spin-polarised G0W0 from r2SCAN (with r2SCAN+U's spin-orbit coupling added) run on Na4CuO3 (space group Cc), start: r²SCAN finished: r2SCAN+G0W0 band gap with SOC = 2.94 eV, CBM exchange splitting Δ_ex (G₀W₀/r²SCAN + SOC) = 0.20 eV